Calculated properties

According to HSE06 hybrid DFT, H_i in a-Sn-Zn-O (Sn:Zn = 1:2) (remark: a learned potential made the glass; not checked against measurements; some of its traps are shallow in r2SCAN, and may ionise in a larger cell) has a standard deviation across sites of the energy of a hydroxyl next to two trapped electrons relative to the hydride in charge state -1 of 0.33 eV.
According to r2SCAN meta-GGA, an O atom (bonded to 4 In; 2.70 Å from the defect) at an O vacancy holding two H (charge +2; as one H on metal and a hydroxyl; the missing O was bonded to 1 In, 2 Ga and 1 Zn; nearest metals Ga at 1.7 Å, Zn at 2.0 Å, In at 2.2 Å, Ga at 2.9 Å and In at 3.8 Å) in a-In–Ga–Zn–O with cation ratio In:Ga:Zn = 2:1:1 (remark: such values missed their lab check; a learned potential made the glass) has an electric quadrupole coupling constant C_Q of the O-17 nucleus of -1.44 MHz and an electric field gradient asymmetry parameter of 0.64.
At the optB88-vdW//rev-vdW-DF2 level, the reaction SiH2SiH2* → 2 SiH2* on Ni-terminated δ-Ni2Si(100) (axes b < a < c) precovered with 13.4 Si per nm² (simulation cell of 1.05 nm² in the surface plane) (remark: the same calculation in rev-vdW-DF2 missed its lab check on clean surfaces' barriers; the barrier may be too high, as the path starts above the reactants' lowest state; the saddle has no imaginary mode on a rigid slab) shows a reverse barrier referenced to the products adsorbed separately of 1.04 eV and a ΔE$_{TS}$ relative to the clean surface (gas-phase reference for both) of 1.74 eV.
At the r2SCAN meta-GGA level, InGaZnO$_4$ (R3m) with [W_Ga] = 7.7×10²⁰ cm⁻³ (6.25% of all Ga sites) (Ga, Zn in separate layers, ordered array of neutral dopants, undoped-host r2SCAN cell, site point group 3m, SOC off) (remark: not checked against measurements; another form is close in energy, and other methods may prefer it) shows a total magnetic moment per dopant of 2.02 Bohr magnetons, a W magnetic moment of 1.50 Bohr magnetons and a magnetic moment on the atoms neighboring W of 0.17 Bohr magnetons.
At the LAK on r2SCAN geometries level, a Ga atom (with a share of the trapped electrons; neighbours O at 1.91 and 1.93 Å; nearest metal Zn at 2.57 Å; 2.3 Å from the defect) at an O vacancy holding one H (charge -1; as H on metal; the missing O was bonded to 1 Ga and 3 Zn; nearest metals Zn at 1.8 Å, Zn at 1.9 Å, Ga at 2.3 Å, Zn at 2.4 Å and Zn at 3.3 Å) in Ga-Zn-O in the amorphous phase (Ga:Zn at. ratio 1:2) (remark: such values missed their lab check; a learned potential made the glass; metals trap two of the electrons, and in HSE06 such forms are almost never as stable as charge +1; includes a lasting rearrangement of the glass) shows a ⁷¹Ga QCC (C_Q) of 48.8 MHz and an electric field gradient asymmetry parameter of 0.85.
According to HSE06 hybrid DFT, Mg on Al's site next to Mg on Al's site in alpha-Al2O3 (space group R-3c) (charge -1, spin 1/2, about C1 symmetry, nucleus: Mg with 6 O at 1.95 to 2.06 Å, part of the defect, 2.02 Å from the atom with the most spin) has a C$_Q$(²⁵Mg) of 5.98 MHz, an asymmetry parameter η of 0.59, a spin density integrated over the atom's Voronoi cell of -0.002 electrons, a s-orbital spin population in the atom's PAW sphere of -0.001 electrons and a local p-channel spin population (PAW-sphere projection) of -0.001 electrons.
According to r2SCAN on HSE06 geometries, the Cl$_{\mathrm{C}}$–B$_{\mathrm{Si}}$ center in 4H-silicon carbide (4H polytype, charge +1, spin 1/2, on the hexagonal site of C and the quasi-cubic site of Si, about C1 symmetry, nucleus: Si with 3 C at 1.83 Å, 1 Cl at 2.48 Å and 3 Si at 2.64 Å, with the most spin) (remark: the isotropic part lacks core polarization) has an isotropic HFCC of ²⁹Si of -122 MHz and a ²⁹Si anisotropic hyperfine parameter b (with A∥ = a + 2b) of -45.3 MHz.
At the level of a mean-field microkinetic model on rev-vdW-DF2 (worse than guessing on published processes), thermal ALD of MoSi2 on Mo/Si-terminated tetragonal MoSi2(110) from Mo(N(CH3)2)4, then Si2H6 (doses: 10 Pa for 2 s then 100 Pa for 10 s, with 5 s purges) (remark: this model missed its lab check; growth from the precursor alone may be false; the model has no sink for the precursor's carbon, so any that stays limits growth; saturation is unsure, as dense layers rebuild the surface; unlimited, CVD-like growth from an endless supply of gas, with solid C favoured; the precursor alone deposits more if its residues can form a compound; not yet steady) shows a net Mo GPC at 300 °C of 0.97 atoms/nm² and a net Si GPC at 300 °C of 1.9 atoms/nm².
According to binary-encounter-Bethe (BEB) theory on G0W0 levels//ωB97X-D3(BJ), gaseous RuCl2Br (name: bromodichlororuthenium) (remark: not checked against measurements) has a total electron-impact ionization cross section at 10 eV of 0.0150 Å², a total electron-impact ionization cross section at 12 eV of 0.539 Å², a total electron-impact ionization cross section at 15 eV of 2.89 Å², a total electron-impact ionization cross section at 20 eV of 6.97 Å², a total electron-impact ionization cross section at 30 eV of 12.0 Å² and a total electron-impact ionization cross section at 50 eV of 15.7 Å².
According to r2SCAN+rVV10, the reaction As-Se + NH3 → As-NH2 + H-Se of one molecule with one As-Se bond in amorphous phase of As$_2$Se$_3$ (for one representative 2.41 Å As–Se bond, attacked As coordinated by 3 Se, leaving Se by 2 As, As–Se–As angle 94°) (remark: this method missed its lab check on reaction energies; a learned potential made the glass) has a ΔE$_r$ with respect to the isolated gas molecule and the empty glass host (exothermic if < 0) of 1.22 eV.
At the ωB97X-D3(BJ) level, gaseous TePhCl⁻ (doublet, anion of: chloro(phenyl)tellurium) shows a zero-point energy E$_{ZP}$ of 2.480 eV.
According to LAK on r2SCAN geometries, an O atom (bonded to 1 In and 2 Ga; 2.51 Å from the defect) at interstitial H (charge +1; as a hydroxyl; nearest metals Ga at 2.5 Å, In at 2.6 Å, Ga at 2.6 Å, Ga at 2.7 Å and In at 2.8 Å) in amorphous In-Ga oxide (In:Ga = 1:1) (remark: such values missed their lab check; a learned potential made the glass; includes a lasting rearrangement of the glass) has an electric quadrupole coupling constant C_Q of the O-17 nucleus of 4.06 MHz.
At the r2SCAN meta-GGA level, the Al_Cu–W_Cu defect pair in copper (Cu) (space group Fm$\bar{3}$m) (supercell of 108 sites, pair distance 4.42 Å, ideal sites 4.37 Å apart, 2 shared host neighbours) shows a relaxation volume difference ΔΩ$_{rel}$ (pair minus sum of isolated defects) of 0.0 Å³, a max. displacement of a matrix atom of 0.05 angstrom, an Al Bader charge of 1.76 e, a d$_{min}$(Al-Cu) of 2.53 angstrom, an off-centre shift of aluminum relative to its lattice site of 0.03 angstrom and a W Bader charge of 0.55 e.
According to ωB97X-D3(BJ), gaseous NbF5(PMe3)⁻ (doublet, anion of: pentafluoro(trimethylphosphine)niobium) has a max. bond angle F-Nb-P of 175 degrees.
According to HSE06 on r2SCAN geometries, an O atom (bonded to 3 In and 1 Zn; 3.99 Å from the defect) at two interstitial H from a split H2 (charge 0; as one H on metal and a hydroxyl; the metals nearest to either H are Zn at 1.6 Å, Zn at 2.4 Å, In at 2.5 Å, Zn at 2.6 Å and In at 2.7 Å) in In-Zn-O in the amorphous phase (In:Zn at. ratio 2:1) (remark: such values missed their lab check; a learned potential made the glass) has an electric quadrupole coupling constant C_Q of the O-17 nucleus of 2.08 MHz.
According to r2SCAN ΔSCF on r2SCAN+rVV10 geometries, a Co atom (bonded to 7 C, and to W of the surface) of intact adsorbed CoCp(CO)2 on bare W(110) (coverage 0.88 per nm²) (remark: not checked against measurements; at best metastable, as a reacted form is lower; less sure for a transition metal in a compound) has a core-level Co 2p3/2 binding-energy shift (relative to Co bonded to 7 C in gaseous CoCp(CO)2, after adding the adsorbate-free surface's work function) of -2.29 eV, an initial-state part of the Co 2p3/2 shift (relative to Co bonded to 7 C in gaseous CoCp(CO)2, after adding the adsorbate-free surface's work function) of 1.02 eV and a final-state (screening) part of the Co 2p3/2 shift (relative to Co bonded to 7 C in gaseous CoCp(CO)2, after adding the adsorbate-free surface's work function) of -3.31 eV.
At the ωB97X-D3(BJ) level, the saddle point for the gas-phase Ti(CH$_3$)Cl$_3$ + SiH(CH$_3$)$_3$ → TiHCl$_3$ + Si(CH$_3$)$_4$ ligand-exchange reaction (on the S = 0 spin surface) shows an imaginary-mode wavenumber (magnitude) of 209 cm⁻¹, a Ti–Si distance for the extra bond between the two reactants of 2.73 angstrom, a Ti-Si Mayer bond order (extra bond between the reactants) of 0.41 and an overall charge on the first reactant's atoms by Hirshfeld (stockholder) partitioning of -0.16 e.
According to r2SCAN meta-GGA, cadmium diffusing interstitially in tantalum hemicarbide (Ta$_2$C) (space group P$\bar{3}$m1) has a magnetic moment of Cd at the transition state of 0 Bohr magnetons, a relaxation volume at the saddle point of 28.9 Å³ and a d$_{min}$(Cd-Ta) at the TS of 2.22 angstrom.
At the PBEsol on HSE06 geometries level, the C$_{\mathrm{i}}$–Be$_{\mathrm{C}}$ center in diamond (carbon) (charge -1, spin 1/2, about C1 symmetry, nucleus: C with 3 C at 1.25 to 1.45 Å and 1 Be at 1.82 Å, part of the defect, 1.25 Å from the atom with the most spin) (remark: this charge is never the stable one) shows an isotropic HFCC for ¹³C of -14.8 MHz, a b(¹³C) (where A∥ = a + 2b) of -4.87 MHz and a spin density integrated over the atom's Voronoi cell of -0.008 electrons.
According to ωB97X-D3(BJ), the Ti(CH$_3$)Cl$_3$···O pre-reaction complex for gas-phase abstraction leading to Ti(CH$_2$)Cl$_3$ + OH (S = 1) has a r_C–H (bond cleaved in the reaction) of 1.09 angstrom, a Mayer bond order (MBO) of the C–H bond cleaved during the reaction of 0.96, an O–H separation for the bond created by the reaction of 2.72 angstrom and an O–H Mayer BO (bond made in the reaction) of 0.00.
According to r2SCAN+rVV10, a top Pb atom (originally bonded to 7 F) carrying 2 I (the surface has 2 F fewer) on (111) face of β-PbF$_2$ (lateral cell area of 1.35 nm²) has a q$_{Bader}$(Pb) of 1.45 e, a Σq_Bader over the ligands of -1.24 e, an outward displacement of the Pb atom of -0.11 angstrom, a shortest Pb–surface bond length of 2.34 angstrom and a number of remaining Pb–surface bonds of 5.
According to ωB97X-D3(BJ), gaseous Co(acac)(CO)⁺ (quartet, cation of: (acetylacetonato)(carbonyl)cobalt) has a zero-point energy E$_{ZP}$ of 3.299 eV.
According to ωB97M-V//ωB97X-D3(BJ), gaseous V(NtBu)Br3 (name: tribromo(tert-butylimido)vanadium) (remark: not checked against measurements; the double hybrid and the other functionals disagree) has a vertical ionization potential of 9.81 eV, an E(neutral) − E(anion) with both at the neutral equilibrium geometry of 2.67 eV and an adiabatic electron affinity (EA_a) of 3.23 eV.
At the RPBE//rev-vdW-DF2 level, the reaction SiH2Cl2* → SiHCl2* + H* on Ru/Si-terminated CsCl-type RuSi(110) precovered with 2.1 tmm per nm² (0.97 nm² cell, tmm: trimethylenemethane) (remark: not checked against measurements; the surface itself rearranges; the layer rearranges into a higher form than its reference, and a lower one may exist; an adsorbed state may be short-lived; it may split as it lands) shows a reaction energy relative to isolated adsorbed species, without coadsorbate interactions of -0.66 eV.
At the r2SCAN+rVV10 level, the short-circuited TiN(111)/Pca2_1-ZrO$_2$(001)/TiN(111) heterostructure with each electrode terminated by its Ti plane (8 cation planes thick, rock-salt TiN strained to fit the film, abrupt single-domain model, polarization counted from cubic fluorite, with 1/2 O removed for each outermost cation at its top interface, polarized toward the top interface, planes counted from the interface that the polarization points away from) (remark: not checked against measurements) shows a N(E$_F$) in cation plane 1 of 0.24 per eV per cation, a N(E$_F$) in cation plane 2 of 0.019 per eV per cation, a N(E$_F$) in cation plane 3 of 0.0028 per eV per cation, a N(E$_F$) in cation plane 4 of 0.0021 per eV per cation, a N(E$_F$) in cation plane 5 of 0.010 per eV per cation and a N(E$_F$) in cation plane 6 of 0.12 per eV per cation.
At the ωB97M-V/SMD//B3LYP-D4 level, the aqueous cleavage of the Zr-O bond of Zr(OH)3-OZr(OH)3 (a cluster model of ZrO2) by oxalic acid (3 further explicit waters, etchant at 1 mol/L, a path on which the metal first binds the new group) (remark: this method missed its lab check; includes the metal's uptake of water; the metal may hold too few waters; forms with a further bridge, which can be much lower, were left out) shows a ΔG$_{RC}$ relative to isolated reactants (T = 25 °C) of -86.4 kJ mol⁻¹, a Gibbs free energy at 25 °C of intermediate Int1 (after the metal binds a new ligand other than water, before bond cleavage) referenced to the infinitely separated reactants of -124.4 kJ mol⁻¹, a Gibbs energy of the Zr–O bond-forming transition state (TS2) at 25 °C measured from the reactants at infinite separation of -118.9 kJ mol⁻¹, a relative Gibbs energy ΔG of INT2 (bond uncleaved, incoming non-water group bound to the metal, 25 °C, separated reactants as zero) of -157.0 kJ mol⁻¹, a TS3 free energy vs. free reactants (Zr-O bond rupture, 25 °C) of -112.2 kJ mol⁻¹ and a Gibbs free energy of the product complex relative to the separated reactants at 25 °C of -150.3 kJ mol⁻¹.
According to r2SCAN meta-GGA, Y-doped polar orthorhombic HfO$_2$ (Pca2₁) with Y on 6.25% of cation sites and charge-compensating vacancies on 1.56% of O sites (epitaxially strained to the (001) plane of the polar phase at -2% biaxial strain, in its own lowest-energy orientation, single Hf$_{30}$Y$_2$O$_{63}$ SQS) (remark: not checked against measurements) has a smallest of the three pseudocubic lattice parameters of 4.945 angstrom, a b$_{pc}$ (a$_{pc}$ ≤ b$_{pc}$ ≤ c$_{pc}$) of 5.156 angstrom and a largest of the three pseudocubic cell lengths of 5.282 angstrom.
According to DFT (PBEsol), the band of the skeletal bend at Ru bonded to C and 9 Ru (mixed with the skeletal bend at CH2 bonded to C and three Ru; antisymmetric Ru-C stretch of CH2 bonded to C and three Ru; 2 modes per cell) at the reacting site after the step ZnEt* → Zn* + Et* (earlier: ZnEt2 dissociates at its bond to Et) on Ru(0001) with no preadsorbed species (lateral cell size 1.0 nm²) (remark: not checked against measurements; the product may have lower forms) has an infrared band strength per cell for out-of-plane polarisation of 0.0 km/mol.
At the RPBE//r2SCAN+rVV10 level, the etch step SOCl2(g) → Cl (on 4 Sr) + SOCl (on 1 O and 3 Sr), with the surface's Ti-O, Sr-O, Sr-O and Sr-O parted (SOCl2 breaking its S-Cl bond) on bare tetragonal SrTiO3(001), SrO-ended (1.21 nm² cell) (remark: not checked against measurements; a higher saddle may lie on the way; a lower path may exist; the path starts from an adduct; the saddle covers only a later part of the step; the saddle covers only part of the step; the saddle may be that of another motion) shows a backward reaction barrier of 0.84 eV.
At the PBEsol ΔSCF on r2SCAN+rVV10 geometries level, a C atom (bonded to 3 H and C) of intact adsorbed butanal on hydroxylated monoclinic ZrO$_2$($\bar{1}$11) surface (4.5 bridging OH/nm²) (at a coverage of 0.75/nm²) (remark: not checked against measurements; a bond of the surface opens) shows a core-level C 1s binding-energy shift (relative to C bonded to 3 H and C in gaseous butanal) of -0.87 eV.
At the ωB97X-D3(BJ) level, the reactant complex of the gas-phase oxidative addition Ru(cod)(CO)2 + HCl → RuH(cod)Cl(CO)2 (singlet; cod: 1,5-cyclooctadiene) shows a r_Cl–H (bond cleaved in the reaction) of 1.34 angstrom, a Mayer bond order (MBO) of the Cl–H bond cleaved during the reaction of 0.82, a Ru–Cl separation for the bond created by the reaction of 3.58 angstrom, a Ru–Cl Mayer BO (bond made in the reaction) of 0.09, a Ru–H separation for the bond created by the reaction of 2.24 angstrom and a Ru–H Mayer BO (bond made in the reaction) of 0.11.
According to HSE06 hybrid DFT, C on O's site next to Zr on Hf's site in HfO2 (space group Pca21) (charge +1, spin 1/2, on the O site with 4 Hf at a mean 2.18 Å, about C1 symmetry, nucleus: O with 1 C at 1.43 Å, 3 Hf at 2.13 to 2.74 Å and 1 Zr at 2.18 Å, 1.43 Å from the atom with the most spin) (remark: the electron may be partly the host's own) has a smallest-magnitude principal value of the ¹⁷O hyperfine tensor of 5.45 MHz, an oxygen-17 hyperfine interaction tensor eigenvalue with the middle absolute value of 7.53 MHz, a ¹⁷O principal hyperfine coupling constant (largest in magnitude) of -49.0 MHz and a core spin-polarisation contribution to A$_{iso}$(¹⁷O) of 14.2 MHz.